| Compound | Symmetry | Case | Functional | Remark | Surface energy [J/m^2] | measured |
|---|---|---|---|---|---|---|
| TaNbO5 | Pmn21 | (100) surface, 5.8 Å film | GGA-PBEsol | - | 0.73 | - |
| SnSeS | Imma | (110) surface, 13.5 Å film | PET-MAD-S 1.6 (machine-learned potential) | - | 0.35 | - |
| trigonal TiSiC2 | P3m1 | (11-20) surface, 6.5 Å thin film | GGA-PBEsol | - | 2.10 | - |
| hexagonal TiWN2 | P-6m2 | (11-20) surface, 8.5 Å thin film | GGA-PBE | doubtful: it includes the strain energy of another functional's geometry | 2.85 | - |
| InGaAlAs3 | P3m1 | (11-20) surface, 8.2 Å film | GGA-PBE | doubtful: it includes the strain energy of another functional's geometry | 0.55 | - |
| m-zirconium dioxide | - | (001) surface, 10.4 Å thin film | SevenNet-0 (machine-learned potential) | - | 1.22 | ZrO2 (monoclinic, P21/c): mean surface energy = 3.4 J/m² (surface enthalpy, anhydrous surface, averaged over facets, calorimetry on nanoparticles) |
| orthorhombic lithium metagermanate | Cmc21 | (100) surface, 14.5 Å thin film | GGA-PBE | - | 0.54 | - |
| trigonal mercury selenide | P3221 | (10-10) surface, 8.7 Å thin film | GGA-PBEsol | doubtful: it includes the strain energy of another functional's geometry | 0.46 | - |
| Cu2As | P4/nmm | (100) surface, 9.4 Å film | MACE-MPA-0 (machine-learned potential) | - | 0.73 | - |
| YN | Fm-3m | (001) surface, 12.1 Å film | SevenNet-0 (machine-learned potential) | - | 0.89 | - |
| rhombohedral GaAlO3 | R-3 | (0001) surface, 17.9 Å thin film | MACE-MPA-0 (machine-learned potential) | - | 1.01 | - |
| galena (lead(II) sulfide) | - | (110) surface, 10.4 Å thin film | DFT-LDA | - | 0.65 | - |